At the HISS level, a (010)-oriented film of Mg3In2Ga (film thickness ca. 14 Å, Miller indices {110} referred to the underlying tetragonal lattice) shows a calculated bandgap energy of 0.00 eV.
At the AM05 level, a neutral Hg interstitial in Cs2HgClBr3 [Immm] (35-atom cell, from the pure elements) (remark: doubtful: it includes the strain energy of another functional's geometry) shows a formation energy E_f of 0.62 eV.
At the WC level, the (11-20) facet of LaAu2ZnAl2 [P-3m1, no. 164] (t_film = 6.6 Å) (remark: doubtful: it includes the strain energy of another functional's geometry) shows a specific surface energy of 1.35 J/m².
At the LDA level, θ-CuGa2 shows an electronic DOS in a window of about ±0.4 eV centered on the Fermi energy of 0.250 states/eV per atom.
At the HISS level, the (010) facet of Zn5SSe2Te2 [Cm, no. 8] (t_film = 8.2 Å) shows a calculated bandgap energy of 3.20 eV.
According to PBEsol, Mn2Ga2Ge [P-3m1, no. 164] has a magnetic moment per atom of 0.75 μB/atom.
At the PBEsol level, a neutral Se-on-Cu antisite defect in a sheet of Cu2Sb2Se5 (36-site supercell, all Δμ = 0 relative to the elemental phases) shows a formation energy E_f of 0.79 eV.
At the r2SCAN level, the (010) facet of Rb2CdSbH [P2_1/m, no. 11] (t_film = 7.1 Å) shows an ionisation energy of 2.91 eV.
At the r²SCAN-L level, the neutral Se vacancy (site 5 of 5) in Zn7S2Se5 [Cm, no. 8] (42-site supercell, all Δμ = 0 relative to the elemental phases) (remark: doubtful: it includes the strain energy of another functional's geometry) shows a formation energy E_f of 3.48 eV.
At the r²SCAN+D3(BJ) level, Ca2LaN2 [C2/m, no. 12] shows an electronic DOS in a window of about ±0.4 eV centered on the Fermi energy of 0.173 states/eV per atom.
At the HSE06 level, LaY3N4 [Pm-3m, no. 221] (remark: doubtful: it includes the strain energy of another functional's geometry) shows a LaN–YN mixing energy (Fm-3m endmembers as reference) of 77.67 meV per atom.
At the HSE06 level, substitutional Ti on the Nb site (site 2 of 2) in TaNb2WP4 [Pmm2, no. 25] (1 of 8 replaced) shows a substitutional energy of -0.31 eV.
At the LDA level, the (10-10) facet of Mg3RhPt2In3 [P-62m, no. 189] (t_film = 20.0 Å) shows an electronic DOS in a window of about ±0.2 eV centered on the Fermi energy of 0.470 states/eV per atom.
At the optB88-vdW level, a sheet of Nb2CSTe [P3m1] (3 layers) (remark: doubtful) shows a work function Φ of 6.02 eV.
According to PBEsol, the (0001) facet of Sn2Se3 [R-3c, no. 167] (t_film = 6.5 Å) has an electron affinity χ of 4.47 eV.
According to SevenNet-l3i5 (machine-learned potential), the neutral Zn vacancy in Co3Zn [P-6m2, no. 187] (supercell of 36 atoms, under zinc-rich conditions) has a formation energy E_f of 0.45 eV.
According to r2SCAN, the (101) facet of TaSn2 [I4/mcm, no. 140] (t_film = 6.5 Å) (remark: doubtful: the cells may differ in a second way, such as a distortion that only some of them made, so their differences needn't come from the stated change) has a specific surface energy of 1.06 J/m².
At the r²SCAN+SOC level, Cd substituting for Ga in SrMgZnGa2 [I-4m2] (1 in 10) shows an electronic DOS in a window of about ±0.4 eV centered on the Fermi energy of 0.414 states/eV per atom.
At the r2SCAN level, substitutional La on the Sr site in SrSc2O4 [Cmcm, no. 63] (1 of 6 replaced) shows a lattice parameter a of 3.186 Å, a cell length b of 10.43 Å, a lattice constant c of 10.59 Å, an average distance from the dopant site to its 6 nearest neighbors of 2.474 Å and a relative change in volume per atom of -0.039 %.
At the rev-vdW-DF2 level, a free-standing 2D crystal of WSSe [Pnnm, no. 58] (1-layer slab) shows an ionisation energy of 5.56 eV.
According to r²SCAN+rVV10, substitutional Cr on the Mn site in MnIr2Co [P4/mmm, no. 123] (1 of 8 replaced) (remark: doubtful: the run may have ended in a false, metastable or unconverged electronic or spin state) has a substitutional energy of 0.41 eV.
At the PBEsol level, the neutral Rh vacancy (next to 12 Rh) in Rh7In [Fm-3m, no. 225] (supercell of 32 atoms, under indium-rich conditions) shows a formation energy E_f of 2.61 eV.
At the r2SCAN level, the neutral Pt vacancy (site 2 of 3) in Mg2Pt5Sb [Pbam, no. 55] (32-site supercell) shows an electronic DOS in a window of about ±0.4 eV centered on the Fermi energy of 0.342 states/eV per atom.
According to PBEsol, Sr2MnCu3As4 [P-4m2, no. 115] (remark: not the ground state) has a bulk modulus of 77 GPa.